Computed values

crystal	symmetry	case	functional	mobility of holes at 300 K by AMSET along the second-best axis [cm²/(V s)]	share of polar phonons in the pure crystal's scattering of holes at 300 K [%]	rate at which polar phonons scatter holes in the pure crystal at 300 K [per ps]	mobility with 10¹⁹ holes per cm³ at 300 K by AMSET [cm²/(V s)]	conductivity with 10¹⁹ holes per cm³ at 300 K by AMSET [S/cm]	peak power factor with holes at 300 K by AMSET along the best axis [μW/(cm K²)]
ZnSe2O5	Pbcn	temperature: 300, carriers: holes, doping: 19	r2SCAN meta-GGA	4	99	182.0	8	13	11.2